We ran DFT (PBEsol) on a neutral Sb vacancy in La2AsSb [P63/mmc] (32-atom cell, from the pure elements) and found that its formation energy is 2.6 eV.

We ran WC on the point defect H_{i}⁰ in Cd3MgO4 [No. 65] (supercell size: 32 atoms, reference: pure elements) (remark: doubtful: it includes the strain energy of another functional's geometry) and found that its formation energy is 0.6 eV.

When the point defect Ga_{In}⁰ (site 3 of 3) in GaIn5Sb6 [No. 3] (supercell size: 24 atoms, reference: pure elements) is calculated with optPBE-vdW, the formation energy is 0.0 eV.

We ran DFT (PBEsol) on the point defect V_{Fe}⁰ (site 1 of 2) in BiFe2NaO6 [No. 146] (supercell size: 40 atoms, reference: pure elements) and found that its formation energy is 3.9 eV.

When a neutral Ar interstitial in Hf6PdGa2 [P-62m] (27-atom cell, from the pure elements) is calculated with r2SCAN+SOC (remark: doubtful: it includes the strain energy of another functional's geometry), the formation energy is 6.7 eV.

We ran DFT (PBEsol) on a neutral O interstitial in CuMoO4 [Cmcm] (36-atom cell, from the pure elements) and found that its formation energy is 1.2 eV.

When the point defect S_{i}⁰ in ZnCd7S7Te [No. 160] (supercell size: 48 atoms, reference: pure elements) is calculated with MACE-MPA-0 (machine-learned potential) (remark: doubtful: the cell, or its vacuum, may be too small for this result), the formation energy is 0.8 eV.

When a neutral In-on-Ga antisite (site 1 of 2) in InGaAlAs3 [C2] (36-atom cell, from the pure elements) is calculated with r2SCAN meta-GGA, the formation energy is 0.2 eV.

We ran WC on the point defect Au_{Cs}⁰ (site 1 of 3) in Au2RbCs3P2 [No. 6] (supercell size: 32 atoms, reference: pure elements) (remark: doubtful: it includes the strain energy of another functional's geometry) and found that its formation energy is 0.6 eV.

When the point defect V_{Au}⁰ (site 3 of 3) in AgAu4La2Ge3 [No. 115] (supercell size: 30 atoms, reference: pure elements) is calculated with DFT (PBEsol), the formation energy is 0.4 eV.

We ran MS-B86bl on the point defect Sb_{As}⁰ (site 1 of 2) in Ga7PAs2Sb4 [No. 44] (supercell size: 28 atoms, reference: pure elements) (remark: doubtful: it includes the strain energy of another functional's geometry) and found that its formation energy is 0.5 eV.

When the point defect V_{Sr}⁰ in Zr2HfSrN4 [No. 160] (supercell size: 32 atoms, reference: pure elements) is calculated with DFT (PBEsol), the formation energy is 1.6 eV.

We ran DFT (PBEsol) on a neutral Hf-on-Ag antisite in HfRh2Ag [P4/mmm] (32-atom cell, from the pure elements) and found that its formation energy is -1.8 eV.

We ran PET-MAD-S 1.6+D3(BJ) (machine-learned potential) on the point defect V_{B}⁰ (next to 2 N and 2 P) in B5N4P [No. 44] (supercell size: 70 atoms, reference: pure elements) (remark: doubtful: the cell isn't fully relaxed) and found that its formation energy is -0.9 eV.

We ran r2SCAN meta-GGA on the point defect Zr_{i}⁰ in Zr3HfN2 [No. 164] (supercell size: 36 atoms, reference: pure elements) and found that its formation energy is 5.9 eV.

When the point defect Rh_{La}⁰ in Sn5RhLa [No. 123] (supercell size: 28 atoms, reference: pure elements) is calculated with optB88-vdW (remark: doubtful: it includes the strain energy of another functional's geometry), the formation energy is 2.2 eV.